First-principles data

Task: estimate the RPBE ΔSCF on r2SCAN+rVV10 geometries result for a C atom (bonded to 3 H and N; one of 2 alike) of intact adsorbed HNMe2 on bare Ru(0001) (coverage 0.99 per nm²) (remark: its lab check passed, but had no case like this).
Answer: C 1s binding energy (referenced to the Fermi level, calibrated to one measured line) 285.55 eV

Task: estimate the ωB97M-V without VV10//ωB97X-D3(BJ) result for gaseous SiCl3(NMe2) (name: trichloro(dimethylamino)silane) (remark: not checked against measurements).
Answer: rotationally averaged electronic polarisability in the static limit 14.5 Å3

Task: estimate the r2SCAN+rVV10//rev-vdW-DF2 result for AlH₃(N(CH₃)₃)/CoAl(110) (Al/Co termination) (remark: the same calculation in rev-vdW-DF2 missed its lab check on binding energies; the slab's lower magnetic state isn't used).
Answer: harmonic free energy of adsorption at 10 Pa and 200 °C -2.62 eV, harmonic free energy of adsorption at 10 Pa and 300 °C -2.36 eV and harmonic free energy of adsorption at 10 Pa and 400 °C -2.10 eV

Q: What does PBE0-D3(BJ)/SMD//B3LYP-D4 give for the aqueous cleavage of the Si-O bond of Si(CH=CH2)(OH)2-OSiH3 (a cluster model of a low-k film or a silane's monolayer) by water (3 further explicit waters, in pure water, associative path) (remark: this method missed its lab check)?
A: The overall free-energy barrier ΔG‡ (25 °C, largest climb from the reactants or any earlier minimum) is 93.9 kJ mol⁻¹ and the log₁₀(k_TST/s⁻¹) per bond (pure H₂O, 25 °C) is -3.7.

Task: estimate the scalar-relativistic PBE0 result for a single gas-phase pair of neutral Be and Os atoms (lowest potential curve found, separated-atom asymptote set to zero) (remark: not checked against measurements).
Answer: interaction energy at a separation of 0.15 Å 8884.4 eV, interaction energy at a separation of 0.2 Å 4893.4 eV, interaction energy at a separation of 0.25 Å 2979.5 eV, interaction energy at a separation of 0.3 Å 1949.1 eV, interaction energy at a separation of 0.35 Å 1328.4 eV and interaction energy at a separation of 0.4 Å 927.6 eV

Q: What does r2SCAN+rVV10 give for t-phase HfO₂ (P42/nmc) with 12.5% Sc (cation-site basis) and 3.12% compensating O vacancies (O-site basis) (in-plane cell vectors of the polar phase's (111) plane scaled by +2% biaxial strain, own orientation of lowest energy, one special quasi-random Hf₂₈Sc₄O₆₂ cell) (remark: the tetragonal cell is distorted, and is tetragonal only on average)?
A: The ⟨Z*⟩ of Sc is 3.87 e, the ⟨Z*⟩ of Hf is 5.16 e and the ⟨Z*⟩ of O is -2.58 e.

Task: estimate the LAK with a full core hole on r2SCAN geometries result for an O atom (neighbours Ga at 1.82 Å (which has 4 O), Zn at 1.97 Å (4 O), In at 2.09 Å (5 O)) in amorphous In-Ga-Zn oxide (In:Ga:Zn = 1:3:2) (defect-free, quenched sample 2, 1 eV broadening, energy scale calibrated to ZnO's measured peak) (remark: not checked against measurements; a learned potential made the glass).
Answer: X-ray absorption cross-section σ at O K-edge peak 1 of 3 0.97 Mb, maximum cross-section σ_max of O K-edge absorption peak 2 of 3 0.78 Mb and photoabsorption cross-section σ at the 3rd of 3 O K-edge peaks 0.47 Mb

Q: What does r2SCAN+rVV10 give for OH-terminated α-cristobalite SiO₂(101) (4.9 single Si-OH per nm²) after uptake of 2.5 HCl per nm² (1.63 nm² surface cell)?
A: The E_VBM − E_vac of the slab is -7.65 eV and the LUMO level of the slab relative to vacuum is -2.17 eV.

Task: estimate the r2SCAN+rVV10//rev-vdW-DF2 result for solid C3H9NOSi (SMILES CC(C)=NO[SiH3]) (4 formula units per primitive cell of the P21/c molecular crystal) (remark: the same calculation in rev-vdW-DF2 missed its lab check on differences between like compounds).
Answer: static-lattice sublimation energy 67.4 kJ mol⁻¹ and enthalpy of sublimation at 298 K 61.8 kJ mol⁻¹

Task: estimate the RPBE on rescaled rev-vdW-DF2 geometries result for one tungsten atom incorporated on the iridium sublattice of IrAl at 4.4 Å below the Al/Ir-terminated (110) face (remark: the same calculation in rev-vdW-DF2 missed its lab check on pure metals).
Answer: formation energy of substitutional W on the Ir site (referenced to the elemental solids) 2.96 eV

Task: estimate the r2SCAN+rVV10 result for a surface Al atom (bonded to 5 O; 0.7 Å below the adsorbate-free surface's top heavy atom) beside reacted GaMe3 (split into CH3Ga (on O) and 2 × CH3 (on Al)) on clean (0001) face of Al₂O₃ in the alpha phase (coverage = 0.73/nm2) (remark: other products may be lower).
Answer: smallest bonded Al–O distance 1.72 Å and maximum Al–O bond length 2.12 Å

Task: estimate the r2SCAN+rVV10//rev-vdW-DF2 result for the reaction CO2* → CO* + O* on Al/Ni-terminated NiAl(110) precovered with 8.5 CO per nm² (surface cell area 0.94 nm²) (remark: not checked against measurements; the surface itself rearranges).
Answer: surface reaction energy ΔE, each adsorbate in its own cell -0.44 eV

Q: What does ωB97M-V//ωB97X-D3(BJ) give for ion-pair production in the gas phase (e + H₂CN → HCN⁺ + H⁻ + e) (parent molecule: methaniminyl radical) (remark: not checked against measurements)?
A: The thermodynamic threshold (T = 0 K) is 13.76 eV.

Task: estimate the r2SCAN+rVV10 result for the band of the C-H stretch of CH bonded to two C (5 modes per cell) at the reacting site after the step OH* + aniline → NHPh* + H2O on hydroxylated monoclinic HfO₂(1̄11) with terminal and bridging OH densities of 2.3 and 2.3 nm⁻² respectively (cell area 1.3 nm²) (remark: the product may have lower forms).
Answer: avg. bond length (stretching bonds) 1.086 Å and bond-projected interatomic force constant in Cartesian coordinates 32.0 eV/Å²

Task: estimate the ωB97M-V//ωB97X-D3(BJ) result for gaseous InMe2(GeH3) (name: (germyl)dimethylindium).
Answer: In 5p contribution to the orbital occupied by the extra electron at the optimized anion geometry 52 %, In 5s contribution to the orbital occupied by the extra electron at the optimized anion geometry 18 %, H 1s contribution to the orbital occupied by the extra electron at the optimized anion geometry 8 %, C 2p contribution to the orbital occupied by the extra electron at the optimized anion geometry 6 %, portion of the geometry-optimised anion's extra-electron orbital falling outside the shells occupied in the free atoms 9 % and r.m.s. radius of the attached electron's orbital in the geometry-optimised anion 2.3 Å

Task: estimate the r2SCAN on PBEsol geometries result for Re lattice sites left vacant at random in AlRe₂ (I4/mmm) (defect-to-lattice-site ratio 6.2:100, corresponding to 9% of the rhenium positions).
Answer: rough proportion of the projected density of states (PDOS) at the Fermi energy due to aluminum 2 % and rough proportion of the projected density of states (PDOS) at the Fermi energy due to rhenium 98 %

Task: estimate the B3LYP-D4/C-PCM with no outer waters result for [CeF₅]²⁻ in aqueous solution (trigonal bipyramidal, doublet).
Answer: minimum bond length r_min(Ce–F) 2.271 Å and longest Ce–F bond 2.311 Å

Task: estimate the PBE0-D3(BJ)//ωB97X-D3(BJ) result for the gas-phase dissociative ionization e⁻ + CaMe2 → CaMe⁺ + CH3 + 2 e⁻ (remark: not checked against measurements).
Answer: thermodynamic threshold (T = 0 K) 7.49 eV

Q: What does HSE06 hybrid DFT give for an interstitial titanium atom (Tiᵢ) in monoclinic Ga₂O₃ (at the lowest point of the migration energy curve) (remark: a rival form or path lies close; not checked against measurements)?
A: The charge-state +4 relaxation volume, Fermi level pinned to the valence band edge is 14.9 Å3 and the relaxation volume ΔV_rel of the +4 charge state, Fermi energy at the conduction band edge is 44.6 Å3.

Task: estimate the r2SCAN ΔSCF result for an In atom (with a share of the trapped electrons; neighbours O at 2.08, 2.11, 2.21 and 2.42 Å; nearest metal In at 2.91 Å; 3.49 Å from the defect) at interstitial H (charge -1; as a hydroxyl; nearest metals Ga at 2.4 Å, In at 2.4 Å, Zn at 2.6 Å, In at 2.8 Å and In at 3.1 Å) in amorphous phase of In-Ga-Zn-O with 10:1:1 cation stoichiometry (remark: not checked against measurements; a learned potential made the glass; metals trap two of the electrons, and in HSE06 such forms are almost never as stable as charge +1; includes a lasting rearrangement of the glass; without the cell's charged background, about 0.2 eV higher per unit of positive charge).
Answer: In 3d core-level binding energy shift relative to the In average in the defect-free film -0.17 eV

Task: estimate the transition-state theory on rev-vdW-DF2//r2SCAN+rVV10 result for the reaction N-H* + TiI4 → N-TiI3* + HI on NH₂/NH-terminated amorphous Si₃N₄ (4.3 NH₂/nm², 4.3 NH/nm²) (cell footprint 1.16 nm², gas pressure set to 10 Pa) (remark: this method missed its lab check on sticking probabilities; its edge-sharing tetrahedra may be unusually reactive; one patch of a glass that a learned potential made; the slab has a lower form).
Answer: activation energy of the reaction from the adsorbed state, from the local Arrhenius slope at 250 °C 0.47 eV, log10 of the forward rate constant from the adsorbed state (s⁻¹) at 250 °C 6.7 and log10 of the reaction probability at 250 °C -1.5

Task: estimate the HSE06 hybrid DFT result for C on N's site in BN (F-43m) (charge 0, spin 1/2, about C3v symmetry, nucleus: B with 4 N at 1.56 to 1.58 Å, 4.03 Å from the atom with the most spin, mean of 3 alike).
Answer: CQ(¹¹B) 0.28 MHz, asymmetry parameter η 0.23, net spin within the atom's Voronoi cell 0.011 electrons, s-projected spin magnetization within the atom's PAW sphere 0.001 electrons and Np↑ − Np↓ in the atom's PAW sphere 0.009 electrons

Q: What does LAK on r2SCAN geometries give for a Zn atom (bonded to 4 O; 3.78 Å from the defect) at interstitial H (charge +1; as a hydroxyl; nearest metals Zn at 2.2 Å, In at 2.6 Å, Ga at 2.7 Å, In at 2.8 Å and Ga at 2.9 Å) in InGaZnO₄ in the amorphous phase (remark: such values missed their lab check; a learned potential made the glass)?
A: The ⁶⁷Zn quadrupole coupling constant (C_Q) is -13.3 MHz.

Q: What does r2SCAN+rVV10 give for polar orthorhombic Hf₀.₅Zr₀.₅O₂ (space group 29) with cation-site Ca at 3.12% and compensating O vacancies on 1.56% of the O sublattice ((111) film, 0% biaxial strain, Zr₁₆Hf₁₅CaO₆₃ SQS cell, homogeneous polarization switching via Pbcm with O crossing the cation planes)?
A: The volume per cation site (TS) is 33.09 Å3 and the theoretical band gap (at the transition state) is 3.84 eV.

Q: What does ωB97M-V without VV10//ωB97X-D3(BJ) give for gaseous SiF3(NEt2) (name: (diethylamino)trifluorosilane) (remark: not checked against measurements)?
A: The rotationally averaged electronic polarisability in the static limit is 11.8 Å3.

Q: What does DFT (PBEsol) give for rock-salt HfN (Fm-3m) (remark: not checked against measurements)?
A: The resistivity–mean free path product, constant-λ approximation is 6.47 ×10⁻¹⁶ Ω m².

Task: estimate the r2SCAN-D4//ωB97X-D3(BJ) result for the gas-phase dissociative electron attachment e⁻ + Rh(hfac)(C2H4)2 → Rh(C2H4)2 + hfac⁻ (hfac: hexafluoroacetylacetonato) (remark: not checked against measurements).
Answer: thermodynamic threshold (T = 0 K) 0.25 eV

Task: estimate the r2SCAN on r2SCAN+rVV10 geometries result for a surface Co atom (bonded to 7 Si, and to Si of the adsorbate; 0.6 Å below the adsorbate-free surface's top heavy atom) beside intact adsorbed SiH2 on pristine CoSi₂(111) terminated by a complete Si–Co–Si triple layer (coverage = 0.91/nm2).
Answer: ground-state Bader charge of Co -1.16 e and Co Bader charge (core-hole state, incl. hole charge) -0.83 e

Q: What does r2SCAN ΔSCF on HSE06 geometries give for an O atom (bonded to 2 Ga at 1.79 to 2.01 Å and 1 Zn at 1.95 Å; 3.5 Å from the defect's centre; 1.5 Å into the amorphous In3GaZn2O8 from the interface) at an O vacancy (charge +2; 0.1 Å into the amorphous In3GaZn2O8 from the interface) in a stack of amorphous Al2O3 on amorphous In3GaZn2O8 (remark: atoms' shifts narrowly missed their lab check; one small model of the interface; includes a wider rearrangement of the stack; atoms move off their sites)?
A: The O 1s chemical shift from the average binding energy in the bulk-like region of the amorphous In₃GaZn₂O₈ in the absence of the defect is 0.63 eV.

Task: estimate the r2SCAN molecular dynamics result for the recoil ejection of Cl from the surface of H-passivated Si(100)-2×1 (one H on every dimer atom) after an uptake of 2.5 HCl/nm² (topmost Cl, bonded to 1 surface Si atom, initial velocity along the outward normal, 1.18 nm² supercell, T = 0 K) (remark: this method missed its lab check on differences between elements' cohesive energies; from the kinematics of one elastic head-on hit from behind, so not a sputtering threshold).
Answer: He ion energy at which the maximum energy transfer equals the threshold recoil energy 12.8 eV, Ne ion energy at which the maximum energy transfer equals the threshold recoil energy 5.05 eV, Ar ion energy at which the maximum energy transfer equals the threshold recoil energy 4.68 eV, Kr ion energy at which the maximum energy transfer equals the threshold recoil energy 5.59 eV, Xe ion energy at which the maximum energy transfer equals the threshold recoil energy 6.97 eV and minimum incident electron energy to transfer the threshold recoil energy 70.5 keV

Q: What does RPBE on rescaled r2SCAN geometries give for the V_Si–F complex in Si₂Ti (Fddd) (F with 2 Ti and 1 Si neighbors, including Si vacancy formation, chemical potentials from gaseous F₂ for F and the pure element for Si) (remark: not checked against measurements)?
A: The E_sol (no ZPE) is -0.21 eV and the E_sol incl. r2SCAN ZPE is -0.19 eV.

Q: What does DLPNO-CCSD(T)/CBS//B3LYP-D4 plus ωB97M-V/SMD solvation give for the step [Si(OH)₃(BH₃)]⁻ + H₂O → [BH₄]⁻ + Si(OH)₄ in aqueous medium (undissociated solutes at 1 mol L⁻¹ in pure water, no explicit solvent molecules) (remark: checked against only a few measurements)?
A: The free-energy change ΔG from reactants to products at 25 °C is -108.7 kJ mol⁻¹.